Simulation summary

We ran r2SCAN on Th4CN3 (I4/mmm, tetragonal) and found that its compression modulus is 177 GPa.